Computed values

Crystal	Symmetry	Case	Functional	Result
CaZn2GaAl	C2	-	PBEsol	calculated energy gap 0.00 eV
Hg$_{3}$PbS$_{3}$Te	Pmn2$_{1}$, orthorhombic	-	LDA	calculated energy gap 0.57 eV
GeTiO$_{4}$	Cmmm, orthorhombic	constrained to the GeSiO$_{4}$ lattice	CAM-B3LYP	calculated lowest direct band-gap energy E$_{dir}$ 6.475 eV
MgPbSSe	R3m, rhombohedral	-	PET-OMAD-S (machine-learned potential)	atomic volume 22.8 Å3/atom